DFT results

When one H atom captured in an O vacancy in a-InGaMgO_x (In:Ga:Mg = 1:1:1) (charge state 0, H bonded to In (1.77 Å) and Mg (2.26 Å), closest O 2.85 Å away from H) is calculated with r2SCAN (remark: a learned potential made the glass), the QTAIM charge of H is -0.47 e.